Simulation summary

- Mg2Pt9Au (P4/mmm): r²SCAN unscreened plasma energy of the conduction electrons 5.01 eV, lowest unscreened intraband plasma energy over electric-field directions 4.33 eV, LSPR quality factor −ε′/ε″ (λ = 633 nm) 0.74, solar absorptance at zero transmittance 27 %, luminous transmittance of a 10 nm thick film 22 %, hyperbolic bandwidth 0.00 eV